DFT results

Q: What does PBEsol give for La3Pd4(14-50) surface (R-3)?
A: The E_vac − E_F is 3.1 eV.

Q: What does HSE06 give for HgBeS2 (I-42d)?
A: The calculated minimum vertical gap between the valence and conduction bands is 2.53 eV and the calculated band gap in the presence of spin-orbit coupling is 2.52 eV.

Q: What does r2SCAN+rVV10 give for HfTe4 (P4/mcc)?
A: The ρ is 7.31 g/cc, the energy relative to competing phases is 20 meV/atom, the crystal binding energy relative to isolated atoms is 3.92 eV/atom and the density of states at the Fermi energy is 0.20 per eV per atom.

Task: estimate the r2SCAN result for NaCl-type vanadium monohydride.
Answer: largest atom-resolved magnetic moment 0.10 μB, saturation magnetization 0.10 T and absolute spin polarisation at the Fermi level 8 %